Calculations on NaNbVI6 (space group P42/m) with r2SCAN yield a computed least direct gap of 0.45 eV.
With r2SCAN, we obtain for monoclinic Hf4PtSi5 (space group C2/m, No. 12) a formation energy of -0.82 eV per atom.
Calculations on tetragonal Li2CuScN2 (space group P-4m2, No. 115) with PBEsol yield a computed least direct gap of 1.52 eV.
Calculations on cubic Fe6Pd2N (space group Fm-3m, No. 225) with r2SCAN yield a volume of 12.1 Å³ per atom.
With HSE06, we obtain for α-cristobalite silica (space group P4_12_12, No. 92) a computed band gap of 7.52 eV. When SiO2 (quartz, P3121) is measured, the band gap is 9.0 eV (approximate).
With r2SCAN, we obtain for rhombohedral Y3NiHfN5 (space group R3m, No. 160) a computed band gap of 0.71 eV.
With PBEsol, we obtain for tetragonal Fe2CuAl3 (space group P4/mmm, No. 123) a bulk modulus of 171 GPa.
Calculations on monoclinic GaMoO2 (space group P2/m, No. 10) with r2SCAN yield a density of 6.72 g/cm³, an energy above competing phases of 166 meV/atom and a cohesive energy of 5.09 eV/atom.
Calculations on tetragonal HgCdSi2P4 (space group I-4, No. 82) with r²SCAN+rVV10 yield a density of 4.88 g/cm³, an energy above competing phases of 4 meV/atom and a cohesive energy of 3.44 eV/atom.
With r²SCAN+DMFT at 600 K, paramagnetic, we obtain for tetragonal Ti2O3 (titanium(III) oxide) (space group I-42d, No. 122) (double counting: following, bands: r2scan, kelvin: 600) a paramagnet's largest lasting local moment along one axis by DMFT of 0.94 μB and a largest instantaneous local moment along one axis by DMFT of 1.31 μB.
Calculations on triclinic SrCuS2O6 (space group P-1, No. 2) with r2SCAN yield a computed band gap of 0.58 eV.
Calculations on orthorhombic FeNi2Ge3 (031) (space group Pnma, No. 62) with PBEsol yield a surface energy of 1.60 J/m².